Calculated properties

We ran r2SCAN shifted to the HSE06 gap on Rb6CaO4 (P63mc) and found that its refractive index n (λ → ∞) is 1.76, its ε_inf is 3.09, its n(589 nm) is 1.81, its birefringence Δn at long wavelengths is 0.020, its birefringence at 589 nm is 0.026 and its Vd is 18.

We ran r2SCAN shifted to the HSE06 gap on TaTiBiO6 (P-31c) and found that its refractive index n (λ → ∞) is 2.31, its ε_inf is 5.35, its n(589 nm) is 2.41, its birefringence Δn at long wavelengths is 0.048, its birefringence at 589 nm is 0.045 and its Vd is 18.

When IrTlBr6 (C2/m) is calculated with r2SCAN+rVV10 shifted to the HSE06 gap, the refractive index n (λ → ∞) is 2.44, the ε_inf is 5.93, the n(589 nm) is 2.50, the birefringence Δn at long wavelengths is 0.696, the birefringence at 589 nm is 2.338 and the energy at which direct absorption first reaches 1 per micrometre is 1.72 eV.

When C32H34Cl4O6W2 (P-1) is calculated with r2SCAN+rVV10 shifted to the HSE06 gap, the refractive index n (λ → ∞) is 1.89, the ε_inf is 3.57, the n(589 nm) is 2.00, the birefringence Δn at long wavelengths is 0.268, the birefringence at 589 nm is 0.412 and the Vd is 8.0.

When EuRaF5 (C2/c) is calculated with r2SCAN shifted to the HSE06 gap, the refractive index n (λ → ∞) is 1.51, the ε_inf is 2.29, the n(589 nm) is 1.52, the birefringence Δn at long wavelengths is 0.016, the birefringence at 589 nm is 0.016 and the Vd is 110.

When MnMg6CaO8 (P4/mmm) is calculated with r2SCAN+U shifted to the HSE06 gap, the refractive index n (λ → ∞) is 1.78, the ε_inf is 3.17, the n(589 nm) is 1.80, the birefringence Δn at long wavelengths is 0.024, the birefringence at 589 nm is 0.026 and the Vd is 47.

When GdTeO3Br (Pnma) is calculated with r2SCAN shifted to the HSE06 gap, the refractive index n (λ → ∞) is 1.92, the ε_inf is 3.69, the n(589 nm) is 1.97, the birefringence Δn at long wavelengths is 0.105, the birefringence at 589 nm is 0.119 and the Vd is 28.

When MgKCsH4 (Cmcm) is calculated with r2SCAN shifted to the HSE06 gap, the refractive index n (λ → ∞) is 1.76, the ε_inf is 3.09, the n(589 nm) is 1.81, the birefringence Δn at long wavelengths is 0.006, the birefringence at 589 nm is 0.007 and the Vd is 21.

We ran r2SCAN+rVV10 shifted to the HSE06 gap on C4H14Br4N2Sn (P21/c) and found that its refractive index n (λ → ∞) is 1.76, its ε_inf is 3.10, its n(589 nm) is 1.80, its birefringence Δn at long wavelengths is 0.034, its birefringence at 589 nm is 0.036 and its Vd is 29.

We ran r2SCAN shifted to the HSE06 gap on NpRh2Na2S6 (C2/m) and found that its refractive index n (λ → ∞) is 2.72, its ε_inf is 7.40, its n(589 nm) is 3.03, its birefringence Δn at long wavelengths is 0.403, its birefringence at 589 nm is 0.578 and its energy at which direct absorption first reaches 1 per micrometre is 2.38 eV.

We ran r2SCAN shifted to the HSE06 gap on Rb3Ho2ErO6 (C2/m) and found that its refractive index n (λ → ∞) is 1.83, its ε_inf is 3.33, its n(589 nm) is 1.85, its birefringence Δn at long wavelengths is 0.059, its birefringence at 589 nm is 0.063 and its Vd is 43.

When Na2FeAsO7C (P21/m) is calculated with r2SCAN+U shifted to the HSE06 gap, the refractive index n (λ → ∞) is 1.68, the ε_inf is 2.82, the n(589 nm) is 1.72, the birefringence Δn at long wavelengths is 0.104, the birefringence at 589 nm is 0.117 and the Vd is 25.

When Y3ONTe2 (Pnma) is calculated with r2SCAN shifted to the HSE06 gap, the refractive index n (λ → ∞) is 2.67, the ε_inf is 7.11, the n(589 nm) is 3.11, the birefringence Δn at long wavelengths is 0.100, the birefringence at 589 nm is 0.683 and the energy at which direct absorption first reaches 1 per micrometre is 2.04 eV.

When orthorhombic cesium lead tribromide (Pnma) is calculated with r2SCAN+rVV10 shifted to the HSE06 gap, the refractive index n (λ → ∞) is 2.04, the ε_inf is 4.18, the n(589 nm) is 2.18, the birefringence Δn at long wavelengths is 0.045, the birefringence at 589 nm is 0.066 and the energy at which direct absorption first reaches 1 per micrometre is 2.72 eV.

When NpAc2K2S6 (C2/m) is calculated with r2SCAN+rVV10 shifted to the HSE06 gap, the refractive index n (λ → ∞) is 2.05, the ε_inf is 4.21, the n(589 nm) is 2.13, the birefringence Δn at long wavelengths is 0.147, the birefringence at 589 nm is 0.176 and the Vd is 17.

When C6H5AlO6P2 (P21/c) is calculated with r2SCAN+rVV10 shifted to the HSE06 gap, the refractive index n (λ → ∞) is 1.74, the ε_inf is 3.02, the n(589 nm) is 1.77, the birefringence Δn at long wavelengths is 0.174, the birefringence at 589 nm is 0.201 and the Vd is 28.